Q: What does LAK on r2SCAN geometries give for an O atom (bonded to 3 In and 2 Zn; to 3 In and 1 Zn without the defect; 3.14 Å from the defect) at an O vacancy holding one H (charge +1; as H on metal; the missing O was bonded to 1 In and 3 Zn; nearest metals In at 2.0 Å, Zn at 2.1 Å, Zn at 2.3 Å, Zn at 3.1 Å and Zn at 3.2 Å) in indium zinc oxide (amorphous, 1 In per 5 Zn) (remark: such values missed their lab check; a learned potential made the glass)?
A: The oxygen-17 quadrupolar coupling C_Q is -1.64 MHz.

Q: What does r2SCAN with a full core hole give for an O atom (neighbours Ga at 1.87 Å (which has 4 O), Ga at 1.93 Å (4 O), Ga at 1.95 Å (5 O); 2.26 Å from the defect) at an O vacancy (charge 0; the missing O was bonded to 1 In and 2 Ga; nearest metals Ga at 1.6 Å, Ga at 2.1 Å, In at 2.2 Å, Ga at 3.0 Å and Ga at 3.3 Å) in indium gallium oxide (amorphous, 1 In per 5 Ga) (remark: such values missed their lab check; a learned potential made the glass)?
A: The defect-induced shift of the same atom's O K-edge onset is -0.16 eV and the O K-edge XAS spectral centroid relative to that of the same atom in the absence of the defect is 0.32 eV.